Simulation summary

rhombohedral Al2 In2 N7 Sc3 (space group R$\bar{3}$m), under biaxial strain of +2% in the (0001) plane, other dimensions fixed
functional: r2SCAN meta-GGA
lowest zone-center optical phonon frequency (negative if imaginary): 71.42 cm-1

tetragonal Co2 Fe1 Ru1 Sc2 Zr2 (space group I4mm), under biaxial strain of +2.4% in the (001) plane, other dimensions fixed
functional: PET-OMat-S (machine-learned potential)
lowest zone-center optical phonon frequency (negative if imaginary): 104.4 cm-1

rhombohedral Al3 Co1 Ti2 (space group R$\bar{3}$m), at a pressure of 8 GPa
functional: SevenNet-l3i5 (machine-learned potential)
lowest zone-center optical phonon frequency (negative if imaginary): 62.35 cm-1

orthorhombic Al6 As4 P1 Sb1 (space group Pmm2)
functional: GFN1-xTB (tight binding)
lowest zone-center optical phonon frequency (negative if imaginary): -35.34 cm-1

orthorhombic Ge1 Hf1 O4 (space group Cmmm)
functional: DFT (PBEsol)
lowest zone-center optical phonon frequency (negative if imaginary): 127.7 cm-1
one-third of the trace of the high-frequency dielectric tensor: 4.686
long-wavelength index of refraction (isotropic average): 2.165

NaSe2F2 (space group C2/m)
functional: HSE06 hybrid DFT
lowest zone-center optical phonon frequency (negative if imaginary): -115.3 cm-1

rhombohedral Ir1 Pt3 Rh4 (space group R$\bar{3}$m), at a pressure of 3 GPa
functional: DFT (PBEsol)
lowest zone-center optical phonon frequency (negative if imaginary): 107.8 cm-1

tetragonal Sc2 Zn1 Zr3 (space group P4/mmm)
functional: r2SCAN meta-GGA
lowest zone-center optical phonon frequency (negative if imaginary): 70.36 cm-1

PdPtAgGa (space group I4/mmm), -1% biaxial strain in the (001) plane
functional: MACE-MPA-0 (machine-learned potential)
lowest zone-center optical phonon frequency (negative if imaginary): 66.54 cm-1

tetragonal Bi2 O2 Se1 (space group I4/mmm)
functional: DFT (PBEsol)
lowest zone-center optical phonon frequency (negative if imaginary): 55.55 cm-1

rhombohedral La1 Se6 Sr2 Ta1 (space group R$\bar{3}$)
functional: DFT (PBEsol)
lowest zone-center optical phonon frequency (negative if imaginary): 32.31 cm-1

cubic Au1 Cu1 Ga1 Mg1 (space group F$\bar{4}$3m)
functional: BLYP
lowest zone-center optical phonon frequency (negative if imaginary): 65.69 cm-1